DFT results

| crystal | symmetry | functional | result |
|---|---|---|---|
| Cs2SnO12H6 (cesium hexahydroperoxostannate) | P-3 | r2SCAN+rVV10 | average Bader charge of Cs 0.92 e; average Bader charge of Sn 2.51 e; average Bader charge of O -0.68 e; average Bader charge of H 0.63 e |
| SrMg3Ge2 | C2/m | r2SCAN | average Bader charge of Sr 1.37 e; average Bader charge of Mg 1.43 e; average Bader charge of Ge -2.83 e |
| Ga8As7P | F-43m | r2SCAN | average Bader charge of Ga 0.78 e; average Bader charge of As -0.77 e; average Bader charge of P -0.89 e |
| CsSe3U | Pm-3m | r2SCAN+rVV10 | average Bader charge of Cs 0.81 e; average Bader charge of U 2.00 e; average Bader charge of Se -0.93 e |
| Cu2ZrSeS2 | C2/m | r2SCAN | average Bader charge of Cu 0.41 e; average Bader charge of Zr 2.04 e; average Bader charge of Se -0.71 e; average Bader charge of S -1.07 e |
| Al6Ga12Zn | R-3 | r2SCAN | average Bader charge of Zn 0.04 e; average Bader charge of Ga -0.45 e; average Bader charge of Al 0.89 e |
| Cd2FeGeO4 | P1 | r2SCAN+U | average Bader charge of Cd 0.77 e; average Bader charge of Fe 1.35 e; average Bader charge of Ge 2.39 e; average Bader charge of O -1.32 e |
| Mn2Na2Se3 | C2/c | r2SCAN | average Bader charge of Na 0.86 e; average Bader charge of Mn 1.07 e; average Bader charge of Se -1.28 e |
| BaIn6Rh | P4/mmm | r2SCAN | average Bader charge of Ba 1.21 e; average Bader charge of Rh -0.97 e; average Bader charge of In -0.04 e |
| Al2Se3 (aluminum selenide) | Pnma | r2SCAN | average Bader charge of Al 2.23 e; average Bader charge of Se -1.48 e |
| RbGd2CuSeS3 | Cmcm | r2SCAN | average Bader charge of Rb 0.81 e; average Bader charge of Gd 1.91 e; average Bader charge of Cu 0.41 e; average Bader charge of Se -1.10 e; average Bader charge of S -1.31 e |
| La6Sb3AsS2 | C2/m | r2SCAN+rVV10 | average Bader charge of La 1.60 e; average Bader charge of Sb -1.63 e; average Bader charge of As -1.75 e; average Bader charge of S -1.49 e |
| FeSn(BO3)2 | P-1 | r2SCAN+U | average Bader charge of Fe 1.55 e; average Bader charge of Sn 2.65 e; average Bader charge of B 2.42 e; average Bader charge of O -1.51 e |
| CsF6Po | R-3m | r2SCAN | average Bader charge of Cs 0.96 e; average Bader charge of Po 3.05 e; average Bader charge of F -0.67 e |
| BiCsO5Sr2 | Immm | r2SCAN | average Bader charge of Cs 0.82 e; average Bader charge of Sr 1.60 e; average Bader charge of Bi 2.53 e; average Bader charge of O -1.31 e |
| BiGa2Sc8 | C2/m | r2SCAN | average Bader charge of Sc 0.85 e; average Bader charge of Ga -2.40 e; average Bader charge of Bi -1.97 e |